Q: What does r²SCAN give for Pd7Pt4Cu (space group P-3m1)?
A: The d_NN(Pd–Cu) is 2.60 Å, the first-neighbor distance r(Pd–Pd) is 2.75 Å and the first-neighbor distance r(Pt–Pt) is 2.75 Å.

Task: estimate the r²SCAN result for Au3Zn (space group I4/mmm).
Answer: d_NN(Au–Zn) 2.83 Å and first-neighbor distance r(Au–Au) 2.84 Å

Q: What does r²SCAN give for PbZrGeO5 (space group C2/c)?
A: The d_NN(Ge–O) is 1.75 Å, the d_NN(Zr–O) is 2.03 Å and the d_NN(Pb–O) is 2.32 Å.

Task: estimate the r2SCAN+rVV10 result for C12H13CuN3O8 (space group P-1).
Answer: first-neighbor distance r(N–N) 1.34 Å, first-neighbor distance r(C–C) 1.38 Å and d_NN(Cu–O) 1.93 Å

Q: What does r²SCAN give for Pd9Si2 (space group Pnma)?
A: The d_NN(Pd–Si) is 2.34 Å.

Q: What does r2SCAN+U give for MgMnUO6 (space group P42nm)?
A: The d_NN(Mn–O) is 1.89 Å, the d_NN(Mg–O) is 2.05 Å and the d_NN(U–O) is 2.07 Å.

Task: estimate the r²SCAN result for Sc6Sn5 (space group Ibam).
Answer: d_NN(Sc–Sn) 2.85 Å

Q: What does r2SCAN+rVV10 give for MgUI6 (space group P-31m)?
A: The d_NN(Mg–I) is 2.93 Å and the d_NN(U–I) is 3.01 Å.

Q: What does r²SCAN give for Ca2Pt2In (space group Immm)?
A: The first-neighbor distance r(Pt–Pt) is 2.70 Å, the d_NN(Pt–In) is 2.72 Å and the d_NN(Ca–Pt) is 3.05 Å.

Task: estimate the r²SCAN result for LaTh5N6 (space group C2/m).
Answer: d_NN(Th–N) 2.50 Å and d_NN(La–N) 2.68 Å

Q: What does r2SCAN+rVV10 give for Tl3Ce3ZrSe8 (space group R-3m)?
A: The d_NN(Zr–Se) is 2.73 Å, the d_NN(Ce–Se) is 2.95 Å and the d_NN(Tl–Se) is 3.28 Å.

Q: What does r2SCAN+U+rVV10 give for Cs4KMn3Br12 (space group Im-3m)?
A: The d_NN(Mn–Br) is 2.50 Å, the d_NN(K–Br) is 2.99 Å and the d_NN(Cs–Br) is 3.88 Å.

Task: estimate the r2SCAN+rVV10 result for BaLaI5 (space group P21/m).
Answer: d_NN(La–I) 3.16 Å and d_NN(Ba–I) 3.40 Å

Task: estimate the r²SCAN result for Ca12MgZn5 (space group Immm).
Answer: first-neighbor distance r(Zn–Zn) 2.53 Å, d_NN(Ca–Zn) 3.07 Å and d_NN(Ca–Mg) 3.56 Å

Task: estimate the r2SCAN+rVV10 result for C14H10Co2O10 (space group P-1).
Answer: d_NN(H–C) 1.09 Å, d_NN(C–O) 1.14 Å, first-neighbor distance r(C–C) 1.35 Å and d_NN(Co–C) 1.74 Å

Q: What does r²SCAN give for CsNa2Cu3P2 (space group R-3m)?
A: The d_NN(Cu–P) is 2.25 Å, the d_NN(Na–P) is 3.02 Å and the d_NN(Cs–P) is 3.72 Å.

Task: estimate the r2SCAN+rVV10 result for C12H10Cl2N6O8 (space group P-1).
Answer: d_NN(H–N) 1.04 Å, d_NN(C–H) 1.08 Å, first-neighbor distance r(N–N) 1.31 Å, d_NN(C–N) 1.33 Å and d_NN(O–Cl) 1.44 Å

Task: estimate the r2SCAN+rVV10 result for Ag2Hg7P8I6 (space group C2/m).
Answer: first-neighbor distance r(P–P) 2.16 Å, d_NN(Hg–P) 2.44 Å, d_NN(Ag–P) 2.67 Å and d_NN(Ag–I) 2.98 Å

Q: What does r²SCAN give for Cu6AuZn (space group P-6m2)?
A: The first-neighbor distance r(Cu–Cu) is 2.51 Å, the d_NN(Cu–Au) is 2.61 Å and the d_NN(Cu–Zn) is 2.61 Å.

Q: What does r²SCAN give for TiCuZnGa (space group Pmmm)?
A: The d_NN(Cu–Zn) is 2.68 Å and the d_NN(Ti–Ga) is 2.68 Å.

Q: What does r²SCAN give for Ca6AgIn2 (space group P-3m1)?
A: The d_NN(Ca–Ag) is 2.93 Å and the d_NN(Ca–In) is 3.22 Å.

Task: estimate the r2SCAN+U result for MgCrSi4O10 (space group P4/ncc).
Answer: d_NN(Si–O) 1.60 Å, d_NN(Cr–O) 2.03 Å and d_NN(Mg–O) 2.10 Å

Task: estimate the r²SCAN result for ScMgPtGa (space group F-43m).
Answer: d_NN(Mg–Pt) 2.82 Å, d_NN(Sc–Ga) 2.82 Å and d_NN(Sc–Pt) 2.82 Å

Q: What does r2SCAN+rVV10 give for RbLiBeI4 (space group P21/m)?
A: The d_NN(Be–I) is 2.40 Å, the d_NN(Li–I) is 2.76 Å and the d_NN(Rb–I) is 3.67 Å.

Q: What does r2SCAN+rVV10 give for C10H13NO4 (space group P-1)?
A: The d_NN(H–N) is 1.03 Å, the d_NN(C–H) is 1.08 Å, the d_NN(C–O) is 1.21 Å, the d_NN(C–N) is 1.33 Å and the first-neighbor distance r(C–C) is 1.35 Å.

Q: What does r²SCAN give for Yb6Cu23 (space group Fm-3m)?
A: The first-neighbor distance r(Cu–Cu) is 2.46 Å and the d_NN(Yb–Cu) is 2.87 Å.

Q: What does r²SCAN give for Ir2HfAl (space group P4/mmm)?
A: The d_NN(Ir–Al) is 2.62 Å and the d_NN(Ir–Hf) is 2.83 Å.

Q: What does r²SCAN give for Y3Pd4Al2 (space group C2/m)?
A: The d_NN(Pd–Al) is 2.54 Å and the d_NN(Y–Pd) is 2.81 Å.

Task: estimate the r2SCAN+rVV10 result for CsAg2ReBr8 (space group P-1).
Answer: d_NN(Re–Br) 2.49 Å, d_NN(Ag–Br) 2.64 Å and d_NN(Cs–Br) 3.56 Å

Task: estimate the r²SCAN result for Zr3Ru3SiP2 (space group P-62m).
Answer: d_NN(Ru–P) 2.49 Å, d_NN(Ru–Si) 2.49 Å and d_NN(Zr–P) 2.72 Å

Q: What does r2SCAN+rVV10 give for La2NiSiI2 (space group P3m1)?
A: The d_NN(Ni–Si) is 2.45 Å, the d_NN(La–Ni) is 3.06 Å, the d_NN(La–Si) is 3.07 Å and the d_NN(La–I) is 3.29 Å.

Q: What does r2SCAN+rVV10 give for C28H32Br2CuN8O2 (space group P-1)?
A: The d_NN(H–O) is 0.98 Å, the d_NN(H–C) is 1.08 Å, the d_NN(N–C) is 1.32 Å, the first-neighbor distance r(C–C) is 1.36 Å, the d_NN(N–Cu) is 1.99 Å and the d_NN(H–Br) is 2.28 Å.